Calculated properties

crystal, space group, theory, ħω_p [eV], √⟨v_F²⟩ [×10⁵ m/s], bulk resistivity × electron mean free path [×10⁻¹⁶ Ω m²], plasma frequency along the direction where it is lowest [eV], maximum plasma energy ħω_p [eV], best-axis ρλ [×10⁻¹⁶ Ω m²]
AgPt5La7, "Cmcm, no. 63", r²SCAN, 2.26, 2.93, 30.7, 1.98, 2.40, 27.2